First-principles data

F at the Σ5 (310)[001] symmetric tilt boundary in body-centred cubic Mo (interstitial site, solute coverage 6.37 atoms/nm²) was studied in r²SCAN + Landauer transport (remark: this method missed its lab check on pure metals' clean boundaries; the solute changed the boundary's structure), where its Δγ$_{GB}$ (specific resistance change from the clean GB) equals 0.803 fΩ m², its specific resistance equals 1.47 fΩ m², its 1 − T̄ (T̄ = mean electron transmission probability) equals 64.3 % and its conductance per area from the Landauer formula equals 0.4380 ×10¹⁵ S/m².

An In atom (bonded to 6 O; 2.74 Å from the defect) at an O vacancy holding two H (charge +2; as one H on metal and a hydroxyl; the missing O was bonded to 4 In; nearest metals In at 2.0 Å, In at 2.1 Å, In at 2.4 Å, In at 2.6 Å and In at 3.5 Å) in a-In-Zn-O (cation ratio In:Zn = 1:1) was studied in LAK on r²SCAN geometries (remark: such values missed their lab check, which had only other elements; a learned potential made the glass), where its quadrupole coupling constant C_Q of ¹¹⁵In equals -247 MHz.

An O atom (bonded to 1 In, 1 Ga and 2 Zn at 1.85 to 2.24 Å) in amorphous oxide with a metal composition of In:Ga:Zn = 4:2:3 (sample 5, generated by quenching, no defect introduced) was studied in r²SCAN with semicore states (remark: such values missed their lab check; a learned potential made the glass), where its ¹⁷O NMR quadrupolar coupling parameter C_Q equals -2.40 MHz.

The band of the bend of OH bonded to two Hf (the 3rd highest in wavenumber of 5 such; 4 modes per cell) at the reacting site after the step O-H* + HfCl4 → O-HfCl3* + HCl on hydroxylated monoclinic HfO2(001), with 7.6 bridging OH per nm² (1.1 nm² cell) was studied in rev-vdW-DF2 (remark: not checked against measurements; the product may have lower forms), where its out-of-plane IR intensity per cell equals 21 km/mol.

Within rev-vdW-DF2, the reaction RuOF4* → RuF4* + O* on Ru(0001) (remark: this method puts whole depositions too far uphill) is found to have an energy of reaction with all species adsorbed separately of -0.75 eV.

H$_{\mathrm{i}}$ in Si$_2$N$_2$O [Cmc2$_1$] (net spin moment: 0 μB for charge +1, 1 μB for charge 0) was studied in HSE06 + one-dimensional multiphonon theory (remark: a lower electronic state was found; one charge is never the lowest (negative U); the carrier changes its orbital on the way; one vibration describes it poorly; from an extrapolated curve; other routes probably dominate; such values missed their lab check badly, and real capture can be far faster), where its σ$_n$ (direct multiphonon, 300 K, q = +1) equals 2.6e-15 cm², its σ$_n$ (direct multiphonon, 150 K, q = +1) equals 5.2e-15 cm², its σ$_n$ (direct multiphonon, 450 K, q = +1) equals 1.8e-15 cm², its direct multiphonon rate coefficient for electron capture at T = 300 K into the defect with initial charge q = +1 equals 4.5e-08 cm³/s and its activation energy of the electron capture cross-section near 300 K, charge state +1 equals -0.03 eV.

Within transition-state theory on rev-vdW-DF2//r²SCAN+rVV10, trimethylaluminium adsorbed on a full inhibitor layer of (dimethylamino)trimethylsilane (bound by SiMe3(NMe2) + H* → SiC3H9* + C2H7N; 2.8 per nm²) on OH-terminated amorphous SiO$_2$ (4.1 OH nm⁻²) (1.45 nm² periodic slab model) (remark: not checked against measurements; one patch of a glass that a learned potential made; the slab has a lower form; with estimated vibrations) is found to have an Arrhenius parameter E$_a$ of molecular desorption at 250 °C of 0.35 eV, a log10 of the rate coefficient for molecular desorption in s⁻¹ at 150 °C of 11.7, a log10 of the rate coefficient for molecular desorption in s⁻¹ at 250 °C of 12.5 and a log10 of the rate coefficient for molecular desorption in s⁻¹ at 350 °C of 13.0.

the AlH(CH$_3$)$_2$Cl* + TiCl$_3$* ⟶ Ti(CH$_3$)Cl$_3$* + AlH(CH$_3$)Cl* step at the Al-terminated γ-TiAl (110) slab was studied in RPBE//rev-vdW-DF2 (remark: this method puts whole depositions too far uphill; a bond is so stretched that an adsorbate may be little more than its pieces; may include the slab's own magnetism), where its energy of reaction with all species adsorbed separately equals -0.43 eV.

Within DD-PBE0 on HSE06 geometries, O$_{\mathrm{i}}$ in InGaZnO$_4$ [P2/m] (Ga and Zn ordered in rows, charge +1, spin 1/2, about Cs symmetry, nucleus: In with 6 O at 2.12 to 2.31 Å, 2.31 Å from the atom with the most spin) (remark: the state is in doubt) is found to have a quadrupolar coupling constant C$_Q$ of ¹¹⁵In of 196 MHz and a ∫(ρ↑ − ρ↓) dV over the atom's Voronoi cell of -0.001 electrons.

Within rev-vdW-DF2, freestanding monolayer 2H-MoS$_2$ with NH$_3$ at the S site (remark: the same atoms are lower as another defect; not checked against measurements) is found to have a formation energy when neutral (from N2 gas, H2 gas and α-S) of 1.79 eV.

N$_{\mathrm{O}}$ in corundum (Al$_2$O$_3$) (neutral defect, S = 1/2, concentration 1 × 10²⁰ cm⁻³, directionally averaged) was studied in PBEsol (partly with r²SCAN force constants) + T-matrix and Boltzmann transport (remark: the same calculation in r2SCAN missed its lab check; leaves out scattering by the defect's spin or reorientation), where its lattice thermal conductivity κ$_L$ at 300 K in the mass-only approximation for defect scattering equals 36.4 W/m-K and its phonon thermal conductivity at 300 K with defect-induced force-constant changes but no mass difference equals 35.3 W/m-K.

the Si–N bond-breaking reaction of Si(NH$_2$)$_2$F-NHSiH$_3$ (a cluster representing silicon nitride) with F⁻ and NH$_4$⁺ in water (microsolvated by 3 additional H2O, c(preassociated etchant) = 1 mol/L, associative path) was studied in PBE0-D3(BJ)/SMD//B3LYP-D4 (remark: this method missed its lab check), where its ΔG of the reactant complex vs. separated reactants (25 °C) equals 14.8 kJ/mol, its relative Gibbs energy of TS1 (Si-F formation, 25 °C, separated reactants taken as zero) equals 35.0 kJ/mol, its free-energy difference at 25 °C (first intermediate, an adduct, minus separated reactants) equals 6.8 kJ/mol, its ΔG(separated reactants → TS2) at 25 °C (H transfer) equals 26.0 kJ/mol, its ΔG(separated reactants → adduct Int2) at 25 °C equals 22.4 kJ/mol and its ΔG‡ for Si-N bond cleavage via TS3 measured from the separated reactants at 25 °C equals 30.5 kJ/mol.

Within GGA-PBEsol, t-Hf$_{0.75}$Zr$_{0.25}$O$_2$:Sr (P42/nmc) with 3.12% Sr on the cation sublattice and 1.56% charge-compensating V_O on the O sublattice (fully relaxed, single Hf$_{23}$Zr$_8$SrO$_{63}$ SQS) (remark: not checked against measurements; the tetragonal cell is distorted, and is tetragonal only on average) is found to have an average ion-clamped dielectric constant ε$_∞$ of 5.21.

antipolar orthorhombic (Pbca) HfO2 with Ni on 6.25% of the cation sites and compensating vacancies on 3.12% of the O sites (stress-free, one quasi-random Hf30Ni2O62 cell) was studied in r²SCAN+rVV10 (remark: not checked against measurements), where its relative energy with respect to the ferroelectric Pca2_1 phase equals -12.4 meV per formula unit.

The band of the O-H stretch of OH bonded to Ge (the higher in wavenumber of 2 such; one mode per cell) at the reacting site after the step O-H* + HfCl4 → O-HfCl3* + HCl on dimerized Ge(100)-(2×1) slab with one Ge–OH and one Ge–H bond per dimer (all Ge–OH on the same side of the row) (slab model with a cell area of 1.3 nm²) was studied in r²SCAN+rVV10 (remark: the product may have lower forms), where its ν̃_harm equals 3769 1/cm, its anharmonic wavenumber ν̃_anh (Morse approximation) equals 3582 1/cm and its harmonic frequency with H replaced by D equals 2744 1/cm.

layer of I adatoms on the Si-terminated (10$\bar{1}$2) surface of NbSi$_2$ (periodic surface cell of 1.53 square nanometres) was studied in RPBE//rev-vdW-DF2 (remark: not checked against measurements; the surface itself rearranges; at best metastable in rev-vdW-DF2), where its average formation energy per adsorbate with respect to I2 gas, 8.5 adsorbates/nm² equals -0.49 eV.

Within HSE06 on r²SCAN geometries, an In atom (bonded to 6 O at 2.11 to 2.35 Å) in amorphous In-Ga-Zn oxide (In:Ga:Zn = 2:2:1) (defect-free, quenched sample 3) (remark: such values missed their lab check, which had only other elements; a learned potential made the glass) is found to have a quadrupole coupling constant C_Q of ¹¹⁵In of 185 MHz.

NiRhAs [P4/nmm] (r²SCAN geometry) was studied in LAK, where its G/A (ballistic) across (001) equals 0.218 ×10¹⁵ S/m², its G/A (ballistic) across (100) equals 0.287 ×10¹⁵ S/m², its G/A (ballistic) across (110) equals 0.260 ×10¹⁵ S/m², its G/A (ballistic) across (101) equals 0.266 ×10¹⁵ S/m² and its G/A (ballistic) across (111) equals 0.256 ×10¹⁵ S/m².

Within ωB97M-V/C-PCM//B3LYP-D4, the aqueous cleavage of the Si-N bond of Si(NH2)3-N(SiH3)2 (a cluster model of silicon nitride) by water (helped by NH4⁺) (associative attack at 1 molar etchant, with 3 more water molecules included explicitly) (remark: this method missed its lab check) is found to have a ΔG of the reactant complex vs. separated reactants (25 °C) of 23.4 kJ/mol, a first transition-state free energy with respect to infinitely separated reactants (silicon–oxygen bond formation and hydrogen transfer, 25 °C) of 55.0 kJ/mol, a free-energy difference at 25 °C (first intermediate, an adduct, minus separated reactants) of 5.5 kJ/mol, a ΔG(separated reactants → TS2) at 25 °C (H transfer) of 12.0 kJ/mol, a ΔG(separated reactants → adduct Int2) at 25 °C of -18.6 kJ/mol and a relative Gibbs energy of the third transition state (Si-O bond formation, 25 °C, separated reactants = 0) of 25.5 kJ/mol.

Within r²SCAN, Si$_{\mathrm{i}}$ in cubic diamond (C) (remark: this charge state isn't settled) is found to have a silicon Bader net charge at a total defect charge of 0 of 3.09 e.

Within PBEsol ΔSCF on r²SCAN geometries, the H$_{\mathrm{i}}$–Va$_{\mathrm{Ti}}$ center in tetragonal SrTiO$_3$ [I4/mcm] (charge -3, atom: O with 1 H at 0.98 Å, 1 Ti at 2.02 Å and 4 Sr at 2.56 to 2.85 Å, 1.0 Å from the defect) (remark: such values missed their lab check) is found to have a ΔE$_B$(O 1s) relative to the same site in the perfect lattice of 1.15 eV and an O 1s XPS chemical shift vs. the mean of all oxygen sites in the defect-free crystal of 1.14 eV.

Si on C's site near the interface of SiO2 on 4H-SiC(11-20) (3.7 Å into the 4H-SiC from interface 2, at a site bonded to 4 Si) was studied in HSE (remark: one site in one model; includes a wider rearrangement of the stack; not converged with the cell's size; its depth differs with its charge; this method missed its lab check), where its Fermi level above the amorphous SiO$_2$ VBM at which charge states +3 and +2 have equal formation energy equals 2.97 eV, its separation between the amorphous SiO$_2$ conduction-band edge and the +3/+2 trap level, E$_C$ − E$_t$ equals 4.50 eV, its E$_t$ − E$_v$ (+2/0), 4H-SiC equals 1.57 eV, its depth of the +2/0 charge transition level below the conduction band edge of 4H-SiC equals 1.56 eV, its Fermi level above the amorphous SiO$_2$ VBM at which charge states +2 and 0 have equal formation energy equals 3.70 eV and its separation between the amorphous SiO$_2$ conduction-band edge and the +2/0 trap level, E$_C$ − E$_t$ equals 3.78 eV.

Cr$_{\mathrm{Ga}}$ in β-Ga$_2$O$_3$ [C2/m] (octahedral Ga site, neutral, 3 unpaired electrons, 1e20 defects/cm³, 300 K, relaxation-time approximation) was studied in HSE06 (partly with r²SCAN force constants) + T-matrix and Boltzmann transport (remark: the same calculation in r2SCAN missed its lab check; leaves out scattering by the defect's spin or reorientation), where its frequency below which phonons carry 50% of the heat equals 2.2 THz and its phonon mean free path at 50% cumulative thermal conductivity equals 77 nm.

Within PBEsol on rescaled r²SCAN geometries, one O atom captured by the Rh monovacancy in RhSi [Pnma] (O uptake from H$_2$O with H$_2$ evolution, at a site bordered by 3 Si, counting the cost of creating the vacancy by moving one Rh to its elemental phase) (remark: not checked against measurements) is found to have a heat of solution without zero-point correction of 2.81 eV and a solution energy with zero-point vibrational energy (ZPVE) evaluated at the r2SCAN level of 2.61 eV.